Computed values

formula	system	method	remark	trap energy E_T − E_V for the -1/-2 transition, referenced to the Ge valence band [eV]
O vacancy close to the Ge(001)/GeO2 interface	4.9 Å into the amorphous GeO2 from interface 2, at a site bonded to 2 Ge	HISS	one site in one model; a metastable level in HSE06; the same calculation in HSE06 missed its lab check	0.38